Simulation summary

rock-salt yttrium arsenide (001) surface, thickness t = 17.5 Å / DFT-LDA / surface energy 0.8 J/m2
BaTlSiH (11-20) surface in P3m1, trigonal, thickness t = 9.0 Å / DFT (PBEsol) / surface energy 0.7 J/m2
ZnSnO3 in C2/m, (100) surface, 12.6 Å film / rigid-ion Morse (force field) / surface energy 1.0 J/m2
CoNiAl2 (001) surface in P2_1, monoclinic, thickness t = 9.1 Å / r2SCAN meta-GGA (remark: doubtful: it includes the strain energy of another functional's geometry) / surface energy 2.7 J/m2
MnFeB2 in Pmn21, (100) surface, 5.9 Å film / DFT (PBEsol) / surface energy 3.5 J/m2
NaCl-type indium monotelluride (001) surface, thickness t = 9.4 Å / PET-OMAD-S (machine-learned potential) / surface energy 0.2 J/m2
GeSi2C2Sn (11-20) surface in P3m1, trigonal, thickness t = 5.3 Å / MACE-MPA-0 (machine-learned potential) / surface energy 0.9 J/m2
Ru2IrCo (100) surface in I4/mmm, tetragonal, thickness t = 3.7 Å / DFT (PBE) / surface energy 2.8 J/m2